First-principles data

* CuAl2-type Ta2Ni in I4/mcm, No. 140, Ag replacing Ni, 1/8 substitution: HSE06 density of electronic states g(E) within roughly 0.4 eV on either side of the Fermi level 0.661 states/eV per atom
* Lu2O3 (lutetium oxide) in R-3c, No. 167, (10-11) face, 9.2 Å thick: r2SCAN+D3(BJ) ionization potential 5.21 eV
* intermetallic Mg3Pd2In (110) surface in P4/mmm, No. 123, 8.7 Å thick: PBEsol work function Φ 4.05 eV
* intermetallic MgY2Rh3 (10-10) surface in P-3m1, No. 164, 4.0 Å thick: PET-OMat-S (machine-learned potential) (remark: doubtful: this method may have relaxed the cell to another structure than the given one) surface formation energy 1.40 J/m^2
* Sc2In4Te5S3 in Pm, No. 6: PET-OMAD-S (machine-learned potential) (remark: doubtful: it includes the strain energy of another functional's geometry) formation enthalpy -0.69 eV atom⁻¹
* RbKGe2H6 in Pm, No. 6: HSE06 compression modulus 11 GPa
* SrFeRhAs2 (strontium iron rhodium arsenide) in I-4m2, No. 119, (100) face, 7.9 Å thick: PBEsol (remark: doubtful) surface formation energy 1.18 J/m^2
* CaInClBr2 in Cmcm, No. 63: SOGGA (remark: doubtful) electron effective mass 0.52 mₑ
* intermetallic La2Pd4Ga3Al in P-4m2, No. 115: HSEsol density of electronic states g(E) within roughly 0.4 eV on either side of the Fermi level 0.562 states/eV per atom
* intermetallic TaV3Co2 in Fmm2, No. 42: SOGGA11 atomic volume 14.0 A^3/atom
* L12 NbRu3 (311) surface in Pm-3m, No. 221, 5.8 Å thick: r2SCAN average nearest-neighbor distance ⟨dNN⟩ 2.606 Å, film thickness t from the outermost nuclear positions 4.420 Å, shortest interatomic distance 2.563 Å
* LiTiSi2O6 in C2/c, (110) surface, 12.6 Å film: HSEsol (remark: doubtful: it includes the strain energy of another functional's geometry) surface formation energy 0.82 J/m^2
* Hf2ZrC3 (hafnium zirconium carbide) in I4/mmm, No. 139, (110) face, 4.6 Å thick: HSE06 (remark: doubtful) work function Φ 3.15 eV
* SrTa2Nb2O6 (strontium tantalum niobium oxide) in P4/mmm, No. 123, Ti replacing Ta, 1/6 substitution: PBEsol (remark: doubtful: it relaxed to a cell whose proportions differ from the given one's by over 8%) density of electronic states g(E) within roughly 0.4 eV on either side of the Fermi level 0.255 states/eV per atom
* In3GaSb4 (indium gallium antimonide) in C2, No. 5, Se replacing Sb (site 1 of 2), 1/12 substitution: r2SCAN density of electronic states g(E) within roughly 0.4 eV on either side of the Fermi level 0.383 states/eV per atom
* Ba6PtAs2 (barium platinum arsenide) in C2/m, No. 12, (010) face, 6.9 Å thick: PBEsol work function Φ 2.29 eV
* YAgHfS4 (yttrium silver hafnium sulfide) in Imma, No. 74, neutral antisite Ag on the Y sublattice, 28-atom supercell, elemental reference states: HSE06 (remark: doubtful: it includes the strain energy of another functional's geometry) energy of formation 7.50 eV
* Ba3Bi2S8 (barium bismuth sulfide) in P-3m1, No. 164: HSE06 atomic volume 30.0 A^3/atom
* Ta4Nb2MoWCo4 in Amm2, No. 38: MACE-MPA-0 (machine-learned potential) shear modulus (VRH average) 77.99 GPa, Young's modulus (Voigt–Reuss–Hill average) 212.2 GPa, highest phonon frequency at q = 0 for the cell used in the calculation 240.7 cm⁻¹, E_mix (ref. Ta2NbMoCo2 and Ta2NbWCo2, both Fmm2) -0.085 meV atom⁻¹, isotropic Poisson ratio (VRH) 0.360, longitudinal wave speed cL in a polycrystal 5.248 km s⁻¹
* Mg2AgGaSe4 (magnesium silver gallium selenide) in I-42m, No. 121: r2SCAN median optical transition energy 6.066 eV
* Li2MgTiO4 (lithium magnesium titanium oxide) in I-4m2, No. 119, neutral Li interstitial, 40-atom supercell: PBEsol calculated width of the largest electronic gap close to EF 2.343 eV, calculated E_gap (HOMO-LUMO) 0.000 eV
* stannite-type Cu2ZnSnSe4, Ge replacing Se, 1/16 substitution: r2SCAN substitution energy E_sub 2.20 eV
* GeSiC2 in Ama2, (100) surface, 10.6 Å film: HSE06 density of electronic states g(E) within roughly 0.2 eV on either side of the Fermi level 0.169 states/eV per atom
* Be3HgZn2Te6 (beryllium mercury zinc telluride) in P3m1, No. 156, neutral vacant Te site (next to 3 Be and 1 Hg), 36-atom supercell, elemental reference states: SevenNet-l3i5 (machine-learned potential) (remark: doubtful: a label or description may not fit the structure that was computed) energy of formation 1.56 eV